Within r²SCAN on HSE06 geometries, a pair made of a substitutional F impurity at the O site and a substitutional Cl impurity at the O site in sapphire (Al2O3) (charge +1, spin 1/2, about C1 symmetry, nucleus: Al with 5 O at 1.80 to 2.20 Å, with the most spin) (remark: this charge is never the stable one; the isotropic part lacks core polarization) is found to have an isotropic ²⁷Al hyperfine coupling a of 628 MHz and an axial ²⁷Al hyperfine coupling b (A∥ = a + 2b) of 25.8 MHz.

A substitutional Sb impurity at the N site in w-AlN (charge -1, spin 1/2, about Cs symmetry, nucleus: Al with 4 N at 1.90 to 1.94 Å, 3.24 Å from the atom with the most spin) was studied in HSE06 (remark: the isotropic part lacks core polarization), where its isotropic ²⁷Al hyperfine coupling a equals 40.1 MHz and its axial ²⁷Al hyperfine coupling b (A∥ = a + 2b) equals 1.15 MHz.